Computed values

Crystal; Space group; System; Functional; Remark; Result
single Cr atom adsorbed at the B step edge (triangular microfacet) of Pt(111); -; -; r2SCAN+rVV10; "this method missed its lab check on barriers; the slab's magnetism may be an artefact"; "E_d on the upper terrace (hop mechanism) 0.162 eV; hop barrier for an adatom attached at the step's foot, moving along the step 0.428 eV; step-edge crossing barrier for a downward hop, referenced to the adatom at the upper edge 0.550 eV; Ehrlich–Schwoebel barrier for hopping (step-descent saddle energy minus terrace saddle energy) 0.452 eV; step-descent barrier by exchange, from the upper step edge 0.498 eV; additional step-edge barrier for exchange descent, taken as descent saddle energy minus terrace saddle energy 0.399 eV"
clean Ir(111); -; ordered monolayer of the amine C4H11N (R-NH2 → RNH2*, R = butyl), 3.93 molecules per nm², 1 per cell; rev-vdW-DF2; "this kind of calculation missed its lab check; such tilts were far too large"; chain tilt with respect to the substrate normal 54 deg
wurtzite zinc oxide; -; N(O)-Ga(Zn) complex, charge 0, Cs symmetry, atom: the defect's N, with 1 Ga and 3 Zn as neighbours; r²SCAN; -; "ω_E (stiffest axis, all other atoms clamped) 691 cm⁻¹; ν̃_E (intermediate-stiffness axis, all other atoms fixed) 570 cm⁻¹; lowest principal Einstein frequency of the atom with the rest of the lattice held fixed 556 cm⁻¹"
amorphous indium gallium oxide with an atomic In:Ga ratio of 1:2; -; O atom (neighbours Ga at 1.86 Å (which has 4 O), Ga at 1.95 Å (5 O), In at 2.13 Å (6 O)), defect-free, quenched sample 3, 1 eV broadening, energy scale calibrated to ZnO's measured peak; r2SCAN with a full core hole; "such values missed their lab check; a learned potential made the glass"; O K-edge NEXAFS peak position (5th of 5) 546.5 eV
shorted FeCAP made of (001)-oriented Pca21 Hf0.5Zr0.5O2 and (100)-oriented, oxygen-terminated IrO2 electrodes; -; 8 cation planes thick, ordered alloy, rutile IrO2 strained to fit the film, abrupt single-domain model, polarization counted from cubic fluorite, with 1/2 O removed and 1/2 F added for each outermost cation at its top interface, polarized away from the top interface; TASK on r2SCAN+rVV10 geometries; "not checked against measurements; the reference film became distorted at an interface"; electron barrier shift ΔΦ_e at the upper interface (nonstoichiometric minus stoichiometric) -0.80 eV
Ga2O3 in the amorphous state; -; "Ga atom (bonded to 4 O; 3.81 Å from the defect) at an O vacancy holding one H (charge +1; as H on metal; the missing O was bonded to 3 Ga; nearest metals Ga at 1.9 Å, Ga at 2.0 Å, Ga at 2.4 Å, Ga at 2.8 Å and Ga at 3.6 Å)"; r²SCAN; "such values missed their lab check; a learned potential made the glass"; "⁷¹Ga quadrupole coupling constant (C_Q) 28.2 MHz; EFG asymmetry parameter η 0.71"
TaBr5/Al3Ta(110) (Al termination, C2H5 precoverage 5.0 nm⁻²); -; 1.4 nm² cell; rev-vdW-DF2; -; "net Bader charge of the adsorbate -0.05 e; adsorption-induced work function change 0.25 eV; highest harmonic vibrational frequency of the adsorbate 271 cm⁻¹"
bimolecular gas-phase exchange BCl2CH3 + Al(CH3)3 → BCl(CH3)2 + Al(CH3)2Cl; -; -; r2SCAN-D4//ωB97X-D3(BJ); not checked against measurements; 298 K reaction enthalpy -97.0 kJ/mol
clean rutile SnO2(110); -; ordered monolayer of the thiol C11H22S (R-SH → RS* + H*, R = undec-10-enyl, H* on a surface anion), 4.66 molecules per nm², 2 per cell; BEEF-vdW on rev-vdW-DF2 geometries; "not checked against measurements; sensitive to the slab's thickness"; energy change per molecule on reaction of the gas with the uncoated surface (negative if energy is released) -1.50 eV
isolated Pb adatom on the bare AlN(10-10) surface; -; -; HSE06//r2SCAN+rVV10; "the same calculation in r2SCAN+rVV10 missed its lab check on barriers; assumes that the spin changes freely along the path"; "E_a for hopping along the fast-diffusion direction 0.230 eV; activation energy for surface diffusion by hopping, second-lowest-barrier direction 1.144 eV"
short-circuited Mo(110)/Hf0.5Zr0.5O2(001)/Mo(110) capacitor with a polar Pca2_1 film; -; 8 cation planes thick, ordered alloy, bcc Mo strained to fit the film, abrupt single-domain model, polarization counted from cubic fluorite, with 1/2 O added for each outermost cation at its top interface; r2SCAN+rVV10; "not checked against measurements; such voltages were far off in lab checks, mostly with the wrong sign"; built-in bias V_bi (TE minus BE electron barrier, D = 0) -0.07 V
N replacing O near the interface of an amorphous Al2O3 layer on amorphous InGaZn4O7; -; 0.0 Å into the amorphous Al2O3 from interface 1, at a site bonded to 2 Al + 2 Zn; TASK; "one site in one model; not converged with the cell's size; the same calculation in HSE06 missed its lab check"; Hubbard U of the defect level, U_eff, with q = 0 as the middle charge state -0.36 eV
zinc-blende gallium arsenide; -; V(Ga)-Se(As) complex, charge -2, atom: As with 3 Ga at 2.42 to 2.43 Å, 2.2 Å from the defect; HSE06 ΔSCF on r2SCAN geometries; "such values missed their lab check; one k-point can split like atoms by about 0.3 eV"; As 3d core-level shift relative to the perfect crystal -1.15 eV
interstitial H in amorphous Ga-Zn oxide (Ga:Zn = 2:1); -; mean over samples; HSE06 + transition-state theory with r2SCAN prefactors; "a learned potential made the glass; the activation energy is too high, to judge by measurements"; log₁₀ D_q (cm² s⁻¹), q = +1, at 100 °C -17.5
InGaZnO4 in the amorphous state; -; "O atom (bonded to 2 In and 2 Zn; 3.68 Å from the defect) at an O vacancy with one H 3.5 Å away (charge -1; as H on metal; the missing O was bonded to 3 In and 1 Zn; the metals nearest to the vacant site are Zn at 1.5 Å, Zn at 1.7 Å, Zn at 1.8 Å, Zn at 2.4 Å and Zn at 3.2 Å)"; r²SCAN; "such values missed their lab check; a learned potential made the glass; metals trap two of the electrons, and in HSE06 such forms are almost never as stable as charge +1; includes a lasting rearrangement of the glass"; "electric quadrupole coupling constant C_Q of the O-17 nucleus 2.72 MHz; EFG asymmetry parameter η 0.83"
amorphous Ga-Zn oxide (Ga:Zn = 1:1); -; "O atom (bonded to 2 Ga and 1 Zn; 3.58 Å from the defect) at an O vacancy with one H 2.4 Å away (charge -1; as H on metal; the missing O was bonded to 1 Ga and 2 Zn; the metals nearest to the vacant site are Ga at 1.4 Å, Zn at 1.6 Å, Zn at 1.7 Å, Ga at 3.3 Å and Ga at 3.4 Å)"; r²SCAN; "not checked against measurements; a learned potential made the glass; metals trap two of the electrons; without the cell's charged background, about 0.2 eV higher per unit of positive charge; with the core hole its sign may differ"; "initial-state O 1s core-level binding energy shift relative to the O average in the defect-free film -0.23 eV; initial-state oxygen 1s core-electron binding energy minus that of the same atom without the defect -0.13 eV"
a single In adatom on monolayer h-BN; -; -; PBEsol; the same calculation in r2SCAN+rVV10 missed its lab check on metal adatoms; adsorption energy relative to the free atom (negative = bound) -0.219 eV
amorphous SiO2 with 4.1 OH per nm²; -; "loss peak (mostly the O-H stretch of OH bonded to Si; the higher in wavenumber of 2 such) in the infrared difference spectrum (after less before, reacting groups only, field normal to the surface, 20 cm-1 line width) of the step O-H* + SiMe3(OEt) → O-SiMe2(OEt)* + CH4, 1.5 nm² cell"; r2SCAN+rVV10; "such values missed their lab check in r2SCAN+rVV10; one small patch, and a learned potential made the glass; the product may have lower forms"; harmonic wavenumber 3861 cm⁻¹
4H-silicon carbide; P63mc; F(i)-Sc(Si) complex, 4H polytype, charge +1, Cs symmetry, atom: the defect's F, with 1 C and 1 Sc as neighbours; RPBE at r2SCAN's lattice; -; ω_E (stiffest axis, all other atoms clamped) 755 cm⁻¹
monoclinic (P21/c) HfO2 with Al on 6.25% of the cation sites and Mo on 3.12% of the cation sites; -; stress-free, one quasi-random Hf29Al2MoO64 cell; r2SCAN+rVV10; -; "average Bader charge per Al atom 2.60 e; average Bader charge per Hf atom 2.72 e; average Bader charge per Mo atom 2.85 e; average Bader charge per O atom -1.36 e"
surface-fluorinated monoclinic HfO2(001) bearing 7.6 bridging fluorine atoms per square nanometer; -; "O atom (bonded to H and C; donating an H bond to O) of intact adsorbed hexafluoroacetylacetone (enol), coverage 0.95 per nm²"; r2SCAN ΔSCF on r2SCAN+rVV10 geometries; "not checked against measurements; one of several forms of this termination; the surface is metastable, as it has a lower form; at best metastable, as a reacted form is lower"; "ΔE_B(O 1s) relative to O bonded to H and C in the free Hhfac molecule -1.30 eV; initial-state part of the O 1s shift (relative to O bonded to H and C in gaseous Hhfac) -0.47 eV; final-state (screening) part of the O 1s shift (relative to O bonded to H and C in gaseous Hhfac) -0.83 eV"
N-modified Cu(110) (1.4 N nm⁻² added to the bare surface); -; recoil ejection of N from the surface, kick along the outward normal to the N atom, which has 5 N-Cu bonds to the surface and is outermost, 0.72 nm² cell at 0 K; RPBE on r2SCAN geometries; the same calculation in r2SCAN missed its lab check on differences between elements' cohesive energies; frozen-geometry removal energy E_rem of neutral N 4.10 eV
Si(100)-(2×1), with one OH and one H on each dimer, and every OH on the same side of the row; -; "O atom (in a molecule with no bond to the surface; bonded to C; accepting 2 H bonds from O) of intact adsorbed benzaldehyde, coverage 0.85 per nm²"; r2SCAN ΔSCF on r2SCAN+rVV10 geometries; "not checked against measurements; the surface is metastable, as it has a lower form; at best metastable, as a reacted form is lower"; initial-state part of the O 1s shift (relative to O bonded to C in gaseous benzaldehyde) 1.33 eV
near-interface C_O plus H in an a-Al2O3/a-InGa3Zn2O8 stack; -; 1.0 Å into the amorphous InGa3Zn2O8 from interface 1; HSE06; "one site in one model; a metastable level; the glass itself may hold the carrier; the passivant doesn't stay bonded at the defect; includes a wider rearrangement of the stack; an unsure charge correction; its depth differs with its charge; this method missed its lab check"; E(+3/+2) − E_V, with E_V of amorphous InGa3Zn2O8 2.67 eV